Computed values

Q: What does scalar-relativistic r2SCAN give for an isolated pair of neutral O and Fe atoms (lowest electronic state found, spin-unrestricted)?
A: The twice the total spin projection (2S_z) at 0.125 Å is 2, the twice the total spin projection (2S_z) at 0.15 Å is 2, the twice the total spin projection (2S_z) at 0.2 Å is 2, the twice the total spin projection (2S_z) at 0.25 Å is 2, the twice the total spin projection (2S_z) at 0.3 Å is 2 and the twice the total spin projection (2S_z) at 0.35 Å is 2.

Task: estimate the DD-RSH-CAM result for the H_{i} defect in In4AsP3 (No. 215) (ordered alloy) (remark: a charge may not be stable; a lower state may be missing; a further charge may be stable; this method missed its lab check).
Answer: highest stable charge q 1 e and lowest stable charge state -1 e

Task: estimate the a collision-limit estimate on ωB97M(2)//PBE0-D3(BJ) result for the gas-phase reaction SnCl2(NMe2)2 → SnCl2(NMe2) + NMe2 (remark: not checked against measurements).
Answer: log10 of an upper bound on the high-pressure rate constant in s⁻¹ at 200 °C -4.5, log10 of an upper bound on the high-pressure rate constant in s⁻¹ at 300 °C -0.1 and log10 of an upper bound on the high-pressure rate constant in s⁻¹ at 400 °C 3.0

Task: estimate the r2SCAN+rVV10 result for Al0.67Sc0.33N in the flat-layer P6_3/mmc-type hexagonal structure (planarity imposed), 12.5% of cation sites occupied by Lu (σ = 0, single SQS configuration, Al26Sc16Lu6N48).
Answer: N effective coordination number 4.4 and mean interatomic distance from N to its bonded neighbors 2.049 Å

Q: What does PBE0-D3(BJ) give for gaseous [In(NHMe)3]2?
A: The minimum In-N distance from the central atom to a ligand is 2.044 Å, the longest indium-nitrogen distance from centre to ligand is 2.227 Å, the partial charge on the central In from IAO population analysis is 1.08 e, the QTAIM charge on the central In is 1.65 e and the central atom–central atom distance is 3.268 Å.

Task: estimate the LAK result for TlLi3 (No. 225) (after r2SCAN structural relaxation).
Answer: ballistic conductance per unit area across the (001) plane 0.725 ×10¹⁵ S/m², ballistic conductance per unit area across the (110) plane 0.719 ×10¹⁵ S/m² and ballistic conductance per unit area across the (111) plane 0.736 ×10¹⁵ S/m²

Q: What does r2SCAN+rVV10 give for SF6 adsorbed on α-cristobalite SiO2(101) with 4.9 Si-CH3 per nm² (coverage 0.61 per nm², intact) (remark: not checked against measurements)?
A: The adsorbate binding energy E_b (more negative = stronger binding) is -0.22 eV.

Task: estimate the r²SCAN result for the Σ3 (11 11 -7)/(-1 -1 17)[1-10] asymmetric tilt grain boundary in fcc Cu.
Answer: radius of the largest sphere that contains no nucleus 1.92 Å